Relaxed structures from a DFT study of interstitial O near the interface of amorphous Al2O3 on amorphous InGaZnO4

They can include metastable forms and reference structures, such as a clean host or a free molecule. Learned potentials proposed many of the starting structures, and made any amorphous part.

A periodic cell (Al104Ga40In40O317Zn40), relaxed in HSE06:
541
Lattice="11 11 0 -11 11 0 0 0 25.6374" pbc="T T T"
O -3.407 9.472 0.234
O 7.589 9.452 0.224
O 0.255 9.898 0.234
O 0.279 20.898 0.229
Ga -2.694 3.737 0.296
Ga -2.7 14.744 0.297
In 2.591 3.933 0.482
In 2.597 14.959 0.505
O -5.291 7.197 0.623
O 5.704 7.173 0.632
Zn -4.149 11.217 0.603
Zn 6.918 11.215 0.636
Zn -7.395 11.527 0.691
Zn 3.551 11.537 0.656
O -2.004 5.311 1.05
O -2.011 16.33 1.033
Ga -5.291 5.322 1.068
In -0.032 6.117 1.127
In -7.406 7.532 1.072
In 3.584 7.505 1.062
O 1.397 7.7 1.101
In -1.593 9.059 1.094
Ga -5.317 16.285 1.077
O 1.399 18.692 1.1
In -1.576 20.062 1.051
O -5.125 14.216 1.187
O 5.875 14.22 1.169
In -0.034 17.121 1.156
O 3.832 5.39 1.272
O 3.857 16.406 1.288
O -1.914 2.673 1.609
Zn -0.003 2.865 1.605
O -7.651 9.758 1.564
O 3.362 9.804 1.578
O -7.939 13.206 1.626
O 3.081 13.201 1.619
O -1.93 13.674 1.598
Zn -0.021 13.873 1.626
O 0.399 0.944 1.722
O 0.408 11.941 1.708
Zn -9.52 9.622 1.824
Zn 1.484 9.631 1.802
O -5.379 11.317 2.143
O 0.925 4.452 2.166
O 0.924 15.456 2.206
O 5.844 11.275 2.317
O -1.308 7.482 2.525
O 8.839 10.538 2.501
O -1.32 18.52 2.519
O -2.143 10.458 2.632
Ga -5.149 13.065 2.574
Ga 5.874 13.096 2.558
O -4.579 5.579 2.85
Zn -2.537 5.763 2.904
O -4.615 16.558 2.861
Zn -2.554 16.768 2.891
O -6.629 7.729 3.084
O 4.326 7.696 3.065
Ga -0.572 11.266 3.089
Ga 10.405 11.271 3.095
In -6.61 9.91 3.405
Ga -8.102 12.995 3.424
Ga 2.92 13.001 3.415
Zn -2.112 2.843 3.52
O 0.465 9.683 3.486
In 4.305 9.856 3.458
Zn -2.146 13.822 3.526
O 0.447 20.713 3.499
O 1.145 6.689 3.678
O 1.125 17.736 3.685
O -3.809 12.91 3.83
O 7.208 13.026 3.823
Ga 1.41 4.843 3.93
Ga -0.19 7.921 3.936
O -6.349 13.63 3.896
O 4.658 13.655 3.862
Ga -0.219 18.96 3.947
Zn -5.928 15.626 4.031
Zn 5.046 15.685 3.972
Ga 1.384 15.892 3.981
In 7.412 10.886 4.136
O -8.038 11.312 4.093
O 2.943 11.332 4.134
O -1.741 15.558 4.184
O -1.703 4.546 4.258
Zn 2.946 7.089 4.285
In 6.06 7.303 4.279
In -4.93 7.369 4.32
O -4.815 9.432 4.315
Zn 2.95 18.123 4.273
O 1.69 2.977 4.354
O 6.061 9.362 4.403
In -3.379 10.907 4.423
O -0.863 12.478 4.395
O 1.765 14.015 4.371
O -0.851 1.444 4.49
O 3.27 16.187 4.53
O 3.264 5.148 4.552
Zn 1.64 10.136 5.014
Zn -9.318 10.15 5.025
O -3.087 6.913 5.092
O -3.092 17.874 5.062
O -7.956 8.819 5.159
O 3.022 8.804 5.152
O 8.767 10.07 5.528
Ga 5.724 13.386 5.493
Zn 0.251 13.605 5.52
O 6.193 15.185 5.531
Ga -5.29 13.335 5.55
O -4.768 15.12 5.562
Zn 0.147 2.94 5.655
O -0.326 8.054 5.725
O -0.352 19.112 5.739
O 0.872 4.872 5.83
O -2.139 10.129 5.902
O 6.574 11.853 5.936
O 0.958 15.957 5.881
In -2.75 4.987 5.962
In -2.649 15.95 5.985
O -5.913 6.845 6.141
O 5.093 6.786 6.111
O -4.462 11.809 6.057
In 2.798 4.011 6.34
In 2.794 15 6.324
In 9.794 11.537 6.501
O -6.894 13.292 6.583
O 4.14 13.288 6.561
In -2.336 19.215 6.565
Zn 0.303 6.475 6.689
In -2.291 8.173 6.673
O -10.138 10.731 6.724
Zn 0.324 17.55 6.709
O 0.965 10.656 6.771
O -1.07 14.374 6.809
In 3.958 8.259 6.939
O -1.272 2.603 7.03
In -7.106 8.286 6.976
O -1.891 13.197 6.994
Zn -8.282 11.908 7.132
Zn 2.789 11.87 7.066
O 1.46 13.44 7.145
O 1.483 2.542 7.193
O 4.205 10.353 7.324
In -1.107 11.197 7.321
Zn -5.369 5.387 7.388
O -1.557 6.243 7.391
O -6.85 10.371 7.382
Zn -5.343 16.356 7.39
O -1.563 17.341 7.395
O 1.842 7.548 7.591
O 1.745 18.708 7.642
In 6.38 10.811 7.676
O -3.569 4.434 7.801
O 7.058 8.807 7.812
Ga 0.955 9.143 7.85
In -4.635 10.789 7.819
O -3.572 15.476 7.84
O -3.98 8.769 7.856
Ga 0.829 20.313 7.934
O 3.972 4.492 7.992
O 3.979 15.463 7.971
O 8.439 11.423 8.154
O -0.791 8.971 8.454
In 8.086 13.553 8.509
Ga 4.411 13.698 8.526
Ga -6.688 13.721 8.557
O -2.706 11.305 8.681
O -5.034 12.883 8.691
O 6.077 12.875 8.654
In -3.093 13.604 8.699
In 0.254 14.149 8.723
O -0.855 20.084 8.68
In 0.237 3.035 8.804
Zn -2.427 5.499 9.033
O 4.207 8.303 9.049
Zn -2.434 16.574 8.998
O -6.814 8.296 9.088
O 3.322 12.149 9.08
O -7.733 12.184 9.126
Ga 3.887 10.194 9.218
O -0.178 12.069 9.246
O -5.098 6.079 9.299
O 5.896 6.105 9.312
O 1.979 9.734 9.336
Ga -7.16 10.194 9.259
O -9.051 9.769 9.399
O -0.063 1.117 9.552
O -1.567 3.782 9.647
Zn 2.273 7.539 9.581
In 6.298 8.134 9.642
O -1.54 14.823 9.629
Zn 2.243 18.576 9.599
In -4.713 8.106 9.682
O 5.694 10.371 9.827
O -5.402 10.41 9.932
Zn 1.568 11.548 9.914
O 1.638 3.927 10.03
In 9.357 10.923 9.991
O 1.636 14.922 10.008
Ga -1.021 7.986 10.065
Zn -9.37 11.534 10.147
O -2.66 7.079 10.211
O -2.679 18.091 10.241
Ga -1.006 18.928 10.173
Ga 4.684 5.284 10.396
O 0.463 6.974 10.388
O -6.528 14.425 10.399
O 4.485 14.412 10.353
Ga 4.688 16.266 10.382
O 0.477 17.925 10.428
In -1.69 11.28 10.573
Zn 6.127 12.245 10.561
Zn -5.065 12.359 10.607
O 8.076 12.497 10.599
O 3.201 6.409 10.802
O -3.126 12.833 10.774
O 3.187 17.383 10.798
Ga 2.835 13.996 11.145
Ga 2.81 3.046 11.223
O -1.253 9.391 11.297
O -1.257 20.389 11.338
In 1.151 5.356 11.611
O 2.043 12.399 11.553
In 1.231 16.35 11.646
In -1.806 2.834 11.737
O -8.848 12.425 11.729
In -1.836 14.139 11.715
O 3.404 9.349 11.849
O -7.616 9.327 11.866
O -5.58 5.906 12.04
Zn -3.439 6.269 11.966
Ga -6.789 7.492 12.004
Ga 4.226 7.506 12.007
O -5.103 8.443 11.98
O 5.91 8.455 11.995
Zn -3.522 17.391 11.994
O 5.414 5.92 12.061
O 5.224 12.22 12.243
O -0.065 3.697 12.268
O -5.815 12.209 12.335
O -0.035 14.724 12.31
O -2.896 4.511 12.394
Zn -5.98 10.305 12.36
Zn 5.017 10.32 12.394
O 2.802 4.281 12.55
O -0.915 12.058 12.462
O 2.824 15.173 12.531
O -2.906 15.677 12.494
O -0.878 1.085 12.813
Ga 0.893 12.247 12.954
Ga 0.944 1.258 13.088
Ga -1.199 8.896 13.089
Ga -1.207 19.968 13.14
O -2.699 7.75 13.217
Ga 2.286 9.11 13.317
O -2.704 18.795 13.264
O 0.543 8.274 13.432
Ga -8.712 9.11 13.353
Zn 4.335 15.861 13.434
Zn 4.337 4.877 13.469
O 3.255 7.368 13.535
O 3.243 18.331 13.532
O 0.537 19.288 13.452
O 0.549 5.626 13.651
Ga -5.044 13.024 13.738
Ga 5.926 13.029 13.699
O 0.632 16.623 13.678
Ga -4.313 8.425 13.783
Ga 6.683 8.459 13.818
O -3.182 13.209 13.818
O 7.773 13.177 13.78
O -9.451 10.747 13.94
O 1.5 10.758 13.859
O -5.126 14.825 14.042
O 5.868 14.834 14.039
Al -3.248 4.048 14.059
Al 0.057 3.995 14.054
O -4.722 10.181 14.084
O 6.232 10.206 14.093
Al 0.064 15.018 14.115
Al -3.272 15.101 14.116
O 1.013 2.539 14.35
O 0.837 13.415 14.328
O -1.491 9.987 14.541
O 9.493 9.953 14.64
Al 0.636 6.983 14.668
Al 0.653 17.998 14.682
O -1.56 3.796 14.845
In -1.71 12.089 14.811
In 9.296 12.08 14.809
O -1.578 14.864 14.871
O -3.526 5.575 15.033
O -7.882 9.218 15.123
O 3.071 9.248 15.109
O -3.562 16.603 15.095
O -5.269 7.587 15.22
Al -7.356 7.493 15.339
Al 3.623 7.524 15.345
O 5.731 7.629 15.26
O 4.12 5.714 15.366
O -5.65 12.45 15.424
O 5.3 12.455 15.383
O 4.12 16.678 15.351
O -0.819 7.267 15.604
Al 1.897 10.454 15.613
O -0.796 18.24 15.638
Al -9.036 10.434 15.682
Al -4.803 10.916 15.69
Al 6.171 10.945 15.695
Al -5.17 5.668 15.807
O 1.962 6.777 15.759
O 3.052 14.381 15.805
O 1.977 17.773 15.78
O 3.083 3.412 15.852
Al -5.192 16.725 15.88
Al -1.197 9.006 16.024
O 0.673 15.249 16.029
Al 1.413 2.531 16.097
O 0.672 4.275 16.108
Al 2.45 5.055 16.105
Al -2.377 6.503 16.064
Al 1.376 13.505 16.069
Al 2.451 16.038 16.082
Al -2.363 17.504 16.08
Al -1.162 19.98 16.094
O -3.158 11.299 16.239
O 7.809 11.331 16.234
O -2.835 8.274 16.328
O -8.75 12.005 16.325
O 2.214 11.991 16.305
O 8.189 8.255 16.39
O 0.433 9.693 16.367
Al -6.398 13.768 16.438
Al 4.582 13.764 16.415
O 0.481 20.658 16.39
O -0.466 1.88 16.471
O -0.513 12.879 16.464
Al -1.168 3.583 16.668
Al -1.216 14.576 16.682
O -5.474 9.737 16.795
O 5.522 9.763 16.818
O -5.266 15.122 16.806
O 5.742 15.098 16.784
Al -4.503 8.205 16.929
Al 6.513 8.237 16.961
O -2.061 5.15 17.191
O -2.945 13.817 17.25
O 8.081 13.818 17.246
O -2.082 16.153 17.221
O -4.32 6.382 17.344
O -7.03 7.651 17.3
O 3.941 7.681 17.298
O -4.362 17.41 17.405
Al -3.713 4.331 17.617
Al -3.73 15.336 17.645
O -8.27 10.16 17.695
O 2.713 10.176 17.716
Al -6.813 9.3 17.849
Al -3.108 12.157 17.787
Al 7.895 12.166 17.787
O 2.521 5.223 17.872
Al 4.172 9.324 17.858
O -6.71 12.943 17.947
O 4.274 12.938 17.929
O 2.508 16.195 17.854
O 1.517 13.581 18.048
O 1.538 2.587 18.07
Al 0.969 9.595 18.08
Al 2.618 12.052 18.146
Al 0.991 20.582 18.101
Al -8.368 12.06 18.155
Al 2.721 6.888 18.343
Al 2.726 17.864 18.326
O -0.678 3.521 18.503
O -0.686 14.52 18.496
Al -0.112 1.796 18.643
Al 1.148 4.313 18.641
O 1.362 7.959 18.556
O -0.814 9.106 18.572
O -4.524 11.53 18.639
O 1.375 18.944 18.57
O -0.809 20.097 18.566
O -4.278 8.481 18.706
O 6.741 8.513 18.735
O 6.479 11.554 18.653
Al -0.123 12.8 18.666
Al 1.149 15.303 18.658
O -10.129 11.211 18.833
O 0.851 11.216 18.836
O -1.685 11.832 18.77
O 9.326 11.818 18.754
O 0.118 5.757 18.9
O 0.115 16.748 18.895
Al -3.796 6.777 19.146
Al -1.54 5.056 19.211
Al -1.548 16.059 19.223
Al -3.797 17.8 19.17
O -3.534 4.752 19.326
O -2.059 6.84 19.319
Al -0.309 7.449 19.278
O -3.534 15.752 19.35
O -2.057 17.842 19.342
Al -0.303 18.44 19.284
Al -5.885 12.509 19.477
Al 5.105 12.521 19.473
O -6.455 9.345 19.628
O 4.545 9.357 19.636
Al -1.517 10.314 19.658
Al 9.481 10.31 19.659
Al -4.626 9.961 19.788
Al 6.374 9.983 19.803
O 3.459 6.753 19.948
O -7.667 11.882 19.889
O 3.327 11.894 19.889
O 3.463 17.73 19.935
O 1.878 4.25 20.344
O -5.05 6.386 20.347
O 1.882 15.242 20.348
O 0.453 1.92 20.449
O 5.949 6.398 20.365
O -5.01 13.807 20.442
O -3.009 10.161 20.489
O 7.991 10.189 20.508
O 0.453 12.93 20.452
O 5.983 13.811 20.451
Al -6.155 7.761 20.733
Al 4.844 7.775 20.746
Al -10.027 11.204 20.723
Al 0.97 11.208 20.723
O -8.946 9.752 20.838
Al -4.85 15.629 20.796
Al 6.153 15.626 20.793
O -1.234 4.716 20.939
O 2.056 9.764 20.851
Al -7.258 10.46 20.936
Al 3.745 10.475 20.945
O -5.429 11.355 20.873
O 5.559 11.366 20.88
O -1.222 15.705 20.945
O 0.103 7.484 21.003
O 0.107 18.474 21.007
Al 2.949 5.483 21.054
O -0.566 10.393 21.091
Al 2.954 16.477 21.059
O -0.559 21.379 21.087
O -4.801 8.786 21.441
Al 1.306 3.003 21.474
O 6.198 8.8 21.454
Al 1.307 14.004 21.487
O 4.373 4.575 21.629
O 4.375 15.572 21.639
Al 0.056 5.785 21.804
Al 1.658 8.178 21.772
Al -4.395 12.671 21.805
Al 6.597 12.669 21.813
Al 0.061 16.78 21.816
Al 1.661 19.172 21.771
O -7.384 8.247 21.995
O 3.611 8.258 22.005
O 1.824 6.289 22.146
Al -3.406 9.616 22.119
Al 7.595 9.623 22.133
O 1.829 17.284 22.149
O -2.731 13.347 22.236
O 8.263 13.345 22.24
O -3.809 4.857 22.3
O -3.811 15.859 22.302
Al -2.124 4.2 22.388
Al -2.127 15.202 22.392
O -9.993 11.466 22.534
O 0.999 11.479 22.531
O -8.308 13.458 22.505
O 2.696 13.459 22.509
O 0.438 3.981 22.625
O 0.452 14.988 22.641
O -7.144 10.927 22.731
O 3.864 10.936 22.753
Al -0.397 10.246 22.873
Al -6.853 14.369 22.909
Al 4.147 14.371 22.922
Al -0.389 21.239 22.873
O -1.944 9.075 22.978
O 9.058 9.072 22.982
O -4.004 11.107 22.979
O 6.991 11.109 22.998
O -1.211 5.943 23.082
O -5.38 13.416 23.102
O 5.612 13.4 23.124
O -1.214 16.939 23.083
O 0.759 8.861 23.272
Al -8.527 11.852 23.313
Al 2.467 11.853 23.306
O 0.768 19.855 23.269
O -5.957 6.454 23.576
O 5.037 6.459 23.582
Al -6.842 7.917 23.623
Al 4.151 7.922 23.629
Al -4.413 5.764 23.707
Al -5.65 10.835 23.681
Al 5.352 10.836 23.719
Al -4.423 16.758 23.71
Al -1.712 7.466 23.758
Al -1.717 18.46 23.759
Al -2.296 12.726 23.855
Al 8.709 12.719 23.855
O -1.681 3.536 24.187
O -3.41 7.168 24.183
O -5.618 9.136 24.223
O 5.373 9.133 24.242
O -1.008 11.526 24.169
O 9.995 11.52 24.17
O -1.683 14.538 24.186
O -3.415 18.159 24.183
Al 0.106 3.911 24.316
Al 0.104 14.916 24.331
O -6.926 14.484 24.673
O 4.069 14.477 24.687
O 2.834 8.057 24.758
O 2.843 19.045 24.751
Al 1.04 8.393 25.005
O -8.834 11.525 24.972
O 2.139 11.514 24.958
Al 5.724 13.649 25.018
Al -5.274 13.657 25.006
Al 1.055 19.385 25.004
O -4.302 4.614 25.095
O -5.816 11.828 25.141
O -4.315 15.599 25.09
O 1.011 5.108 25.205
O -0.733 7.659 25.227
Al -4.427 8.23 25.181
Al 6.563 8.21 25.188
O 5.201 11.811 25.209
O -3.499 12.952 25.155
O 7.511 12.953 25.165
O 1.011 16.109 25.229
O -0.725 18.658 25.217
O 0.573 2.547 25.317
O 0.566 13.552 25.331
Al 0.457 0.723 25.494
Al 0.432 11.73 25.49
